First-principles data

Pb4GeCSn2 (P-4m2), 3 + 3 superlattice by GGA-PBEsol => heat of formation 0.68 eV per atom
tetragonal SnSi2 (#141) by GGA-PBEsol => heat of formation 0.14 eV per atom
orthorhombic TaNbGa6 (#67), 2/2 SL by GGA-PBE => heat of formation -0.23 eV per atom
orthorhombic CaLaPbSn5 (#25), 3/3 SL by GGA-PBE (remark: doubtful: it includes the strain energy of another functional's geometry) => heat of formation -0.45 eV per atom